First-principles data

baddeleyite-type hafnium dioxide, silicon-on-hafnium substitution adjacent to a strontium-on-hafnium substitution, charge -1, spin 1/2, about C1 symmetry, nucleus: Si with 5 O at 1.67 to 1.84 Å, part of the defect, 3.0 Å from the atom with the most spin
functional: PBEsol on HSE06 geometries
remark: this charge is never the stable one
net spin on the atom (in its Voronoi cell): -0.001 electrons

4H-silicon carbide, molybdenum at an interstitial site, 4H polytype, charge +2, spin 1, about Cs symmetry, nucleus: Si with 4 C at 1.86 to 1.88 Å, 3.97 Å from the atom with the most spin
functional: DFT-HSE06
remark: the ground state is unsure
net spin on the atom (in its Voronoi cell): 0.009 electrons
net s spin on the atom (in its PAW sphere): -0.001 electrons
net p spin on the atom (in its PAW sphere): -0.005 electrons
net d spin on the atom (in its PAW sphere): 0.006 electrons